Computed values

DFT-r2SCAN gives an As atom occupying an O lattice site in alpha-aluminium oxide in R-3c, no. 167 (overall spin moment 1 μB when the defect charge is 0, 0 μB when it is -1) (remark: such values missed their lab check) a reorganization energy in charge state 0, from the optimized geometry of charge state -1 of 1.13 eV, a Huang–Rhys factor for lattice relaxation after the charge-state change -1 → 0, evaluated in charge state 0 of 15, an accepting-mode phonon energy ħΩ for charge state 0, along the 0/-1 configuration coordinate of 63 meV, a reorganization energy in charge state -1, from the optimized geometry of charge state 0 of 1.16 eV, a Huang–Rhys factor for lattice relaxation after the charge-state change 0 → -1, evaluated in charge state -1 of 16 and an accepting-mode phonon energy ħΩ for charge state -1, along the 0/-1 configuration coordinate of 64 meV. DFT-HSE06 gives a H–W defect pair ($\mathrm{H_{i}}$–$\mathrm{W_{Hf}}$) in ordered Hf$_{0.5}$Zr$_{0.5}$O$_{2}$ in Pc, no. 7 (net magnetization 2 μB (q = -1), 1 μB (q = -2), metastable geometry for q = -2) (remark: such values missed their lab check) a reorganization energy in charge state -1, from the optimized geometry of charge state -2 of 1.25 eV, a Huang–Rhys factor for lattice relaxation after the charge-state change -2 → -1, evaluated in charge state -1 of 55, an accepting-mode phonon energy ħΩ for charge state -1, along the -1/-2 configuration coordinate of 19 meV, a reorganization energy in charge state -2, from the optimized geometry of charge state -1 of 1.10 eV, a Huang–Rhys factor for lattice relaxation after the charge-state change -1 → -2, evaluated in charge state -2 of 45 and an accepting-mode phonon energy ħΩ for charge state -2, along the -1/-2 configuration coordinate of 19 meV. HISS predicts that a vacancy–O defect pair ($\mathrm{V_{Ga}}$–$\mathrm{O_{N}}$) in wurtzite gallium(III) nitride (overall spin moment 2 μB when the defect charge is 0, 1 μB when it is -1) (remark: the spin is unsure; such values missed their lab check) has a reorganization energy in charge state 0, from the optimized geometry of charge state -1 of 0.71 eV, a Huang–Rhys factor for lattice relaxation after the charge-state change -1 → 0, evaluated in charge state 0 of 16, an accepting-mode phonon energy ħΩ for charge state 0, along the 0/-1 configuration coordinate of 38 meV, a reorganization energy in charge state -1, from the optimized geometry of charge state 0 of 0.74 eV, a Huang–Rhys factor for lattice relaxation after the charge-state change 0 → -1, evaluated in charge state -1 of 16 and an accepting-mode phonon energy ħΩ for charge state -1, along the 0/-1 configuration coordinate of 40 meV. DFT-r2SCAN gives O on N's site next to a vacancy of N in β-Si3N4 in P63/m (on the N site with 3 Si neighbours at a mean 1.73 Å and the N site with 3 Si neighbours at a mean 1.74 Å, net spin 0 μB at charge 0 and 1 μB at charge -1, in a metastable form at charge -1) (remark: such values missed their lab check) a reorganization energy in charge state 0, from the optimized geometry of charge state -1 of 0.99 eV, a Huang–Rhys factor for lattice relaxation after the charge-state change -1 → 0, evaluated in charge state 0 of 20, an accepting-mode phonon energy ħΩ for charge state 0, along the 0/-1 configuration coordinate of 43 meV, a reorganization energy in charge state -1, from the optimized geometry of charge state 0 of 0.86 eV, a Huang–Rhys factor for lattice relaxation after the charge-state change 0 → -1, evaluated in charge state -1 of 18 and an accepting-mode phonon energy ħΩ for charge state -1, along the 0/-1 configuration coordinate of 40 meV. DFT-r2SCAN predicts that a Ti vacancy in anatase titania (net magnetization 2 μB (q = 0), 1 μB (q = -1), metastable geometry for q = -1) (remark: one charge is never the lowest (negative U); such values missed their lab check) has a reorganization energy in charge state 0, from the optimized geometry of charge state -1 of 1.21 eV, a Huang–Rhys factor for lattice relaxation after the charge-state change -1 → 0, evaluated in charge state 0 of 41, an accepting-mode phonon energy ħΩ for charge state 0, along the 0/-1 configuration coordinate of 25 meV and an accepting-mode phonon energy ħΩ for charge state -1, along the 0/-1 configuration coordinate of 34 meV. DFT-HSE06 predicts that an Ir atom occupying a Ti lattice site in tetragonal strontium titanium oxide (overall spin moment 1 μB when the defect charge is 0, 0 μB when it is -1) (remark: depends on the cell's size; may include a distortion of the host itself; such values missed their lab check) has a reorganization energy in charge state 0, from the optimized geometry of charge state -1 of 0.80 eV, a Huang–Rhys factor for lattice relaxation after the charge-state change -1 → 0, evaluated in charge state 0 of 14, an accepting-mode phonon energy ħΩ for charge state 0, along the 0/-1 configuration coordinate of 48 meV, a reorganization energy in charge state -1, from the optimized geometry of charge state 0 of 0.80 eV, a Huang–Rhys factor for lattice relaxation after the charge-state change 0 → -1, evaluated in charge state -1 of 13 and an accepting-mode phonon energy ħΩ for charge state -1, along the 0/-1 configuration coordinate of 50 meV. HISS gives a Lu–Lu defect pair ($\mathrm{Lu_{Hf}}$–$\mathrm{Lu_{Hf}}$) in monoclinic hafnium dioxide (net magnetization 0 μB (q = 0), 1 μB (q = -1), metastable geometry for q = -1) (remark: one charge is never the lowest (negative U); such values missed their lab check) a reorganization energy in charge state -1, from the optimized geometry of charge state 0 of 4.65 eV. DD-r2SCAN predicts that a vacancy of Ga next to interstitial H in zinc-blende GaAs in F-43m (net spin 2 μB at charge 0 and 1 μB at charge -1) (remark: the spin is unsure; from an extrapolated curve; such values missed their lab check) has a reorganization energy in charge state 0, from the optimized geometry of charge state -1 of 0.12 eV and a Huang–Rhys factor for lattice relaxation after the charge-state change -1 → 0, evaluated in charge state 0 of 11.